First-principles data

We ran HSE06 (partly with r²SCAN force constants) + T-matrix and Boltzmann transport on interstitial As in beta-Si3N4 (space group P63/m) (charge +2, 1 unpaired electron, no free-carrier scattering, 1e20 defects/cm³, averaged over directions) (remark: the same calculation in r2SCAN missed its lab check on dopants that give free carriers; the defect's scattering is probably a little low; leaves out scattering by the defect's spin or reorientation; this method makes the pure crystal's conductivity far too high; rough, as an atom is too loosely held to be harmonic) and found that its phonon thermal conductivity kph at room temperature for a Casimir length of 20 nm is 20.9 W m⁻¹ K⁻¹, its phonon thermal conductivity kph at room temperature for a Casimir length of 100 nm is 46.5 W m⁻¹ K⁻¹ and its phonon thermal conductivity kph at room temperature for a Casimir length of 1000 nm is 86.0 W m⁻¹ K⁻¹.
When Sn on Al's site in α-Al2O3 (space group R-3c) (charge +1, no free-carrier scattering, 1e20 defects/cm³, averaged over directions) is calculated with r²SCAN + T-matrix and Boltzmann transport (remark: this method missed its lab check on dopants that give free carriers; the defect's scattering is probably a little low), the lattice thermal conductivity κL at room temperature including only the force-constant perturbation of the defect is 36.6 W m⁻¹ K⁻¹.
We ran PBEsol (partly with r²SCAN force constants) + T-matrix and Boltzmann transport on Si on Sn's site in rutile SnO2 (space group P42/mnm) (neutral, 1e20 defects/cm³, averaged over directions) (remark: the same calculation in r2SCAN missed its lab check) and found that its phonon thermal conductivity kph at room temperature for a Casimir length of 20 nm is 9.37 W m⁻¹ K⁻¹, its phonon thermal conductivity kph at room temperature for a Casimir length of 100 nm is 16.7 W m⁻¹ K⁻¹ and its phonon thermal conductivity kph at room temperature for a Casimir length of 1000 nm is 25.3 W m⁻¹ K⁻¹.
When beryllium-site silicon in wurtzite beryllia (charge +2, no free-carrier scattering, averaged over directions) is calculated with PBEsol (partly with r²SCAN force constants) + T-matrix and Boltzmann transport (remark: the same calculation in r2SCAN missed its lab check on dopants that give free carriers; the defect's scattering is probably a little low; the force constants are rough), the kL (300 K, defect conc. 1e17 cm⁻³) is 371 W m⁻¹ K⁻¹, the lattice component of the thermal conductivity at room temperature with 1 × 10¹⁸ defects per cm³ is 367 W m⁻¹ K⁻¹, the κph (T = 300 K, n_def = 1 × 10¹⁹ cm⁻³) is 335 W m⁻¹ K⁻¹, the κ_latt(300 K) at a defect concentration of 1×10²⁰ cm⁻³ is 205 W m⁻¹ K⁻¹ and the lattice thermal conductivity at room temperature for a defect concentration of 1 × 10²¹ cm⁻³ is 82.4 W m⁻¹ K⁻¹.
When a vacant Ga lattice site in monoclinic gallium(III) oxide (octahedral Ga site, charge -3, no free-carrier scattering, 1e20 defects/cm³, averaged over directions) is calculated with PBEsol (partly with r²SCAN force constants) + T-matrix and Boltzmann transport (remark: the same calculation in r2SCAN missed its lab check on dopants that give free carriers; the defect's scattering is probably a little low; a lower structure may have been missed; this charge state may not be the stable one), the phonon thermal conductivity kph at room temperature for a Casimir length of 20 nm is 4.63 W m⁻¹ K⁻¹, the phonon thermal conductivity kph at room temperature for a Casimir length of 100 nm is 6.96 W m⁻¹ K⁻¹ and the phonon thermal conductivity kph at room temperature for a Casimir length of 1000 nm is 10.3 W m⁻¹ K⁻¹.
We ran r²SCAN + T-matrix and Boltzmann transport on silicon-site cadmium in 4H-silicon carbide (space group P6₃mc) (4H polytype, hexagonal (h) Si site, charge -2, no free-carrier scattering, averaged over directions) (remark: this method missed its lab check on dopants that give free carriers; the defect's scattering is probably a little low; rough, as it's largely extrapolated to long waves) and found that its lattice thermal conductivity at room temperature for a defect concentration of 1 × 10²¹ cm⁻³ is 55.9 W m⁻¹ K⁻¹.
We ran PBEsol (partly with r²SCAN force constants) + T-matrix and Boltzmann transport on a substitutional cadmium atom in Ge (germanium) (charge -2, no free-carrier scattering) (remark: the same calculation in r2SCAN missed its lab check on dopants that give free carriers; the host's gap nearly or wholly closes in this functional; sensitive to a small gap between the defect's levels) and found that its kL (300 K, defect conc. 1e17 cm⁻³) is 49.8 W m⁻¹ K⁻¹, its lattice component of the thermal conductivity at room temperature with 1 × 10¹⁸ defects per cm³ is 49.0 W m⁻¹ K⁻¹, its κph (T = 300 K, n_def = 1 × 10¹⁹ cm⁻³) is 44.0 W m⁻¹ K⁻¹, its κ_latt(300 K) at a defect concentration of 1×10²⁰ cm⁻³ is 30.3 W m⁻¹ K⁻¹ and its lattice thermal conductivity at room temperature for a defect concentration of 1 × 10²¹ cm⁻³ is 14.1 W m⁻¹ K⁻¹.
When gallium-site niobium in GaN (gallium(III) nitride) (charge +2, no free-carrier scattering, 1e20 defects/cm³, averaged over directions) is calculated with HSE06 (partly with r²SCAN force constants) + T-matrix and Boltzmann transport (remark: the same calculation in r2SCAN missed its lab check on dopants that give free carriers; the defect's scattering is probably a little low; from a small supercell, whose images affect the defect strongly), the lattice thermal conductivity κL at room temperature including only the force-constant perturbation of the defect is 161 W m⁻¹ K⁻¹.
We ran PBEsol (partly with r²SCAN force constants) + T-matrix and Boltzmann transport on C on O's site in MgO (space group Fm-3m) (charge +4, C relaxed off the site, like an interstitial beside a vacancy, no free-carrier scattering) (remark: the same calculation in r2SCAN missed its lab check on dopants that give free carriers; the defect's scattering is probably a little low) and found that its kL (300 K, defect conc. 1e17 cm⁻³) is 54.2 W m⁻¹ K⁻¹, its lattice component of the thermal conductivity at room temperature with 1 × 10¹⁸ defects per cm³ is 53.7 W m⁻¹ K⁻¹, its κph (T = 300 K, n_def = 1 × 10¹⁹ cm⁻³) is 49.7 W m⁻¹ K⁻¹, its κ_latt(300 K) at a defect concentration of 1×10²⁰ cm⁻³ is 31.8 W m⁻¹ K⁻¹ and its lattice thermal conductivity at room temperature for a defect concentration of 1 × 10²¹ cm⁻³ is 12.3 W m⁻¹ K⁻¹.
We ran HSE06 (partly with r²SCAN force constants) + T-matrix and Boltzmann transport on gallium-site palladium in GaAs (gallium(III) arsenide) (charge -1, no free-carrier scattering, 1e20 defects/cm³) (remark: the same calculation in r2SCAN missed its lab check on dopants that give free carriers; the defect's scattering is probably a little low; rough, as its electronic state depends on the k-points; rough, as an atom is too loosely held to be harmonic; the force constants are rough) and found that its phonon thermal conductivity kph at room temperature for a Casimir length of 20 nm is 5.48 W m⁻¹ K⁻¹, its phonon thermal conductivity kph at room temperature for a Casimir length of 100 nm is 9.97 W m⁻¹ K⁻¹ and its phonon thermal conductivity kph at room temperature for a Casimir length of 1000 nm is 14.9 W m⁻¹ K⁻¹.
When gallium-site tin in GaP (gallium(III) phosphide) (charge +1, no free-carrier scattering, 1e20 defects/cm³) is calculated with PBEsol (partly with r²SCAN force constants) + T-matrix and Boltzmann transport (remark: the same calculation in r2SCAN missed its lab check on dopants that give free carriers; the defect's scattering is probably a little low), the phonon thermal conductivity kph at room temperature for a Casimir length of 20 nm is 6.98 W m⁻¹ K⁻¹, the phonon thermal conductivity kph at room temperature for a Casimir length of 100 nm is 16.0 W m⁻¹ K⁻¹ and the phonon thermal conductivity kph at room temperature for a Casimir length of 1000 nm is 33.2 W m⁻¹ K⁻¹.
We ran r²SCAN + T-matrix and Boltzmann transport on Mo on C's site in C (space group Fd-3m) (neutral, 2 unpaired electrons) (remark: this method missed its lab check; leaves out scattering by the defect's spin or reorientation) and found that its kL (300 K, defect conc. 1e17 cm⁻³) is 2310 W m⁻¹ K⁻¹, its lattice component of the thermal conductivity at room temperature with 1 × 10¹⁸ defects per cm³ is 2150 W m⁻¹ K⁻¹, its κph (T = 300 K, n_def = 1 × 10¹⁹ cm⁻³) is 1450 W m⁻¹ K⁻¹ and its κ_latt(300 K) at a defect concentration of 1×10²⁰ cm⁻³ is 467 W m⁻¹ K⁻¹.
When As on Al's site in wurtzite AlN (space group P63mc) (charge +2, no free-carrier scattering, 1e20 defects/cm³, averaged over directions) is calculated with PBEsol (partly with r²SCAN force constants) + T-matrix and Boltzmann transport (remark: the same calculation in r2SCAN missed its lab check on dopants that give free carriers), the lattice thermal conductivity at room temperature with defect scattering from the mass difference only is 168 W m⁻¹ K⁻¹.
When zinc-site yttrium in ZnInGaO₄ (indium gallium zinc oxide) (space group R3m) (ordered model, charge +1, no free-carrier scattering, averaged over directions) is calculated with PBEsol (partly with r²SCAN force constants) + T-matrix and Boltzmann transport (remark: the same calculation in r2SCAN missed its lab check on dopants that give free carriers; the defect's scattering is probably a little low; the real, disordered material conducts heat much less well), the kL (300 K, defect conc. 1e17 cm⁻³) is 23.2 W m⁻¹ K⁻¹, the lattice component of the thermal conductivity at room temperature with 1 × 10¹⁸ defects per cm³ is 23.2 W m⁻¹ K⁻¹, the κph (T = 300 K, n_def = 1 × 10¹⁹ cm⁻³) is 22.6 W m⁻¹ K⁻¹, the κ_latt(300 K) at a defect concentration of 1×10²⁰ cm⁻³ is 19.4 W m⁻¹ K⁻¹ and the lattice thermal conductivity at room temperature for a defect concentration of 1 × 10²¹ cm⁻³ is 11.8 W m⁻¹ K⁻¹.
We ran HSE06 (partly with r²SCAN force constants) + T-matrix and Boltzmann transport on boron-site zirconium in c-boron phosphide (charge +1, Zr relaxed off the site, no free-carrier scattering) (remark: the same calculation in r2SCAN missed its lab check on dopants that give free carriers; from a small supercell, whose images affect the defect strongly) and found that its kL (300 K, defect conc. 1e17 cm⁻³) is 527 W m⁻¹ K⁻¹, its lattice component of the thermal conductivity at room temperature with 1 × 10¹⁸ defects per cm³ is 477 W m⁻¹ K⁻¹, its κph (T = 300 K, n_def = 1 × 10¹⁹ cm⁻³) is 323 W m⁻¹ K⁻¹ and its κ_latt(300 K) at a defect concentration of 1×10²⁰ cm⁻³ is 130 W m⁻¹ K⁻¹.
We ran r²SCAN + T-matrix and Boltzmann transport on indium-site antimony in InP (indium(III) phosphide) (charge +1, 1 unpaired electron, no free-carrier scattering, 1e20 defects/cm³) (remark: this method missed its lab check on dopants that give free carriers; the defect's scattering is probably a little low; leaves out scattering by the defect's spin or reorientation) and found that its lattice thermal conductivity κL at room temperature including only the force-constant perturbation of the defect is 20.5 W m⁻¹ K⁻¹.